Computed values

crystal  system  functional  remark  result
adsorbed MoBr on the Si-terminated (110) surface of Mo3Si at a preadsorbed Si coverage of 14.8 atoms nm⁻²  in-plane cell area 1.35 nm²  optB88-vdW//rev-vdW-DF2  the same calculation in rev-vdW-DF2 missed its lab check on clean surfaces; the surface itself rearranges; the layer has a lower arrangement that the search missed  formation energy referenced to solid Mo and gas-phase HBr and H2 -1.35 eV; adsorption energy difference from the bare surface (positive if weaker) -0.37 eV
SiH2CH3 adsorbed on Ru/Si-terminated CsCl-type RuSi(110) precovered with 7.2 Cl per nm²  0.97 nm² cell  r2SCAN+rVV10//rev-vdW-DF2  the same calculation in rev-vdW-DF2 missed its lab check on clean surfaces; the surface itself rearranges  formation energy (gas-phase references: CH4, SiH4, H2) -0.68 eV; adsorption energy difference from the bare surface (positive if weaker) 0.58 eV